Calculated properties

Calculations on the aqueous Si(OH)3-OSi(NH2)3 + HF reaction (Si–O cleavage, silicon oxynitride cluster model) (3 additional explicit water molecules, 1 M etchant, associative mechanism) with r2SCAN-D4/SMD//B3LYP-D4 (remark: this method missed its lab check; the change with temperature is unreliable) yield a log10 of the Eyring rate per bond in s⁻¹ (80 °C, 1 mol/L of etchant) of 6.2. Calculations on an In atom (bonded to 6 O at 2.10 to 2.44 Å) in indium zinc oxide (amorphous, 5 In per 1 Zn) (no defects, quench #7) with LAK on r2SCAN geometries (remark: such values missed their lab check, which had only other elements; a learned potential made the glass) yield a quadrupole coupling C_Q of ¹¹⁵In of -232 MHz. With r2SCAN meta-GGA, we obtain for an unsupported (110) film with a thickness of 5.08 nm, made of IrAl in Pm-3m (24 atomic layers thick, [001] transport at 300 K, states projected onto atom-centered spheres) a share of the ballistic conductance carried by surface states (over 75% of their weight within 5 Å of the surface) of 19 %. Calculations on a regular Si-O bond near the interface of monoclinic HfO2(001) on amorphous SiO2 (0.6 Å into the amorphous SiO2 from interface 1, total charge 0, reaction: Si-O + a free H atom → Si• + H-O) with RPBE + transition-state theory with a kT/h prefactor (remark: one path at one site in one model; the bonds that change differ from those named; not checked against measurements) yield a log10 of the zero-point-corrected forward rate per second (at 125 °C) of 3.6, a log10 of the zero-point-corrected forward rate per second (at 400 °C) of 7.6, a log10 of the zero-point-corrected reverse rate per second (at 125 °C) of 5.2 and a log10 of the zero-point-corrected reverse rate per second (at 400 °C) of 8.6. Calculations on a gallium interstitial (Ga_i) in cubic yttrium sesquioxide (at the energy minimum of the migration path) with HSE06 hybrid DFT (remark: not checked against measurements) yield a lowest principal value of the elastic dipole (positive if it expands the crystal) (charge +3, Fermi level at the valence band top) of 13.5 eV, a middle principal value of the elastic dipole (positive if it expands the crystal) (charge +3, Fermi level at the valence band top) of 15.2 eV and a highest principal value of the elastic dipole (positive if it expands the crystal) (charge +3, Fermi level at the valence band top) of 18.4 eV. With r2SCAN meta-GGA, we obtain for wurtzite GaN containing 8.33 at.% chromium relative to total cations (zero external stress, random alloy modelled by one Ga44Cr4N48 SQS) (remark: not checked against measurements; the gap is narrow, which makes responses unsure) an electromechanical coupling kt² of 1.5 %. With PBEsol ΔSCF on r2SCAN geometries, we obtain for an O atom (bonded to 3 Hf at 2.01 to 2.12 Å; 2.9 Å from the defect's centre; 3.4 Å into the monoclinic HfO2(001) from the electrode's outer plane) at N on O's site (1.7 Å into the monoclinic HfO2(001) from the electrode's outer plane) in a stack of monoclinic HfO2(001) film with Ti3AlC(001) top and bottom electrodes (remark: atoms' shifts narrowly missed their lab check; one small model of the interface; atoms move off their sites; the stack's own moments are left out) a core-level O 1s binding-energy shift (relative to the same atom without the defect) of -0.13 eV, an initial-state part of the O 1s shift (relative to the same atom without the defect) of -0.16 eV and a final-state (screening) part of the O 1s shift (relative to the same atom without the defect) of 0.03 eV. With rev-vdW-DF2//r2SCAN+rVV10, we obtain for the reaction H* + H* → H2(g) (recombinative desorption) at two bonded surface atoms (In-H and As-H) on otherwise bare InAs(110) (1.57 nm² slab cell) (remark: not checked against measurements) a reaction energy (to the separated products) of -0.21 eV, a reaction energy (to the adsorbed products, before desorption) of -0.27 eV and a desorption energy of the gaseous product of 0.06 eV. Calculations on a knocked-on nitrogen atom in disilicon dinitride oxide (Si2N2O) (sinoite-type, a > b > c, coordinated by 3 Si, 200-atom cell, T = 0 K, initial velocity along [0.71 -0.33 1], 32° from a bond vector toward a neighbor, aimed to miss the Si atom 1.4 Å ahead by 0.9 Å, one run at a recoil energy of 29.7 eV) with r2SCAN molecular dynamics yield a distance of the struck atom from its site (at 292.04 fs) of 5.18 Å. Calculations on a surface Co atom (bonded to 9 Co, and to C of the adsorbate; 0.1 Å above the adsorbate-free surface's top heavy atom; one of 3 alike) beside the adsorbed product of the step Mo(CO)6 → Mo(CO)5* + CO* on adsorbate-free Co (0001) facet (1.19 nm⁻² coverage) with r2SCAN on r2SCAN+rVV10 geometries (remark: the product may have lower forms) yield a Bader charge of Co (ground state) of 0.08 e, a Bader charge of Co (with the core hole, counting its charge) of -0.03 e, a local spin moment of Co (ground state) of 1.63 μB, a local spin moment of Co (with the core hole) of 0.33 μB and a range of the initial-state Co 2p3/2 shifts over the like atoms (highest less lowest) of 0.05 eV. With r2SCAN meta-GGA, we obtain for an unsupported (110) film with a thickness of 1.32 nm, made of Os2Al3 in I4/mmm (conduction along [1-10] at 300 K, 6 atomic planes thick) (remark: not checked against measurements) a ballistic conductance per width of 9.90 G₀/nm, a ballistic conductance per cross-sectional area of 0.582 ×10¹⁵ S/m², a ratio to the bulk's ballistic conductance per area of 1.04 and a ratio to the bulk's conductivity (at the same constant relaxation time) of 0.619. Calculations on interstitial Pt in amorphous Si3N4 (in the 0 charge state, mean over the most stable site of each cell) with r2SCAN meta-GGA (remark: not checked against measurements; a learned potential made the glass; the guest binds to a flaw of the glass in some cells; the glass settled further in some cells) yield a solution energy (against bulk Pt) of 1.35 eV and a solution energy (against a free Pt atom) of -4.32 eV. Calculations on a boron antisite on the nitrogen site (BN) in cubic boron nitride (charge state 0, S = 1, approximately Cs symmetry) with DD-PBE0 on HSE06 geometries (remark: the ground state is unsure) yield a net spin on all the B atoms of 1.53 electrons and a net spin on all the N atoms of 0.47 electrons. Calculations on the band of the Al-O stretch of OH bonded to Al (mixed with the antisymmetric Al-O stretch of OH bonded to three Al; the 3rd highest in wavenumber of 3 such; one mode per cell) on amorphous Al2O3 surface with 7.2 OH groups per nm² (lateral cell size 1.1 nm²) with r2SCAN+rVV10 (remark: such values missed their lab check in r2SCAN+rVV10; one small patch, and a learned potential made the glass; less sure, as it couples to atoms that were held) yield a harmonic wavenumber of 678 cm-1. Calculations on a sulfur dopant on a nitrogen site next to a magnesium dopant on an aluminum site (SN–MgAl) in 2H-aluminium nitride (charge +1, spin 1/2, about Cs symmetry, nucleus: Al with 4 N at 1.87 to 1.90 Å, 1.9 Å from the atom with the most spin, mean of 2 alike) with HSE06 hybrid DFT (remark: the sign means little, as η is near 1) yield a quadrupole coupling eQVzz/h of ²⁷Al of 4.34 MHz and a field-gradient asymmetry η of 0.95. With transition-state theory on r2SCAN+rVV10, we obtain for the reaction GeH4(g) → GeH3* + H* (dissociative adsorption; GeH3 goes to the In atom and H to the N atom) at two bonded surface atoms (bare In and bare N) on clean InN (10-10) (1.61 nm² slab cell) (remark: this method missed its lab check on barriers; the saddle may be that of another motion) a log10 of the rate of crossing the barrier in s⁻¹ (from the gas at 1 Torr, per free site, 700 °C) of 4.5, a log10 of the rate constant of crossing the barrier in s⁻¹ (from an intermediate, 400 °C) of 2.7, a log10 of the rate constant of crossing the barrier in s⁻¹ (from an intermediate, 550 °C) of 4.5 and a log10 of the rate constant of crossing the barrier in s⁻¹ (from an intermediate, 700 °C) of 5.8.